ZrSn2S6 (space group P-31m, #162) | r²SCAN+rVV10 | calculated smallest valence-to-conduction band gap at the same k-point 1.078 eV